HSE06 gives Cr migration by the interstitial mechanism in 4H-SiC (P63mc) (path: the lowest for long-range travel within one plane, charge +1) (remark: a change of spin could lower the barrier; the supercell may bias an open shell's anisotropy; not checked against measurements) a biaxial strain sensitivity of the activation energy for migration, (001) plane, tension positive of 8 meV/%, a (∂Em/∂ε)_min over orientations, uniaxial stress along [100], tension positive of -43 meV/% and a highest change in migration barrier per unit tensile strain over all orientations, uniaxial stress along [100] of 38 meV/%.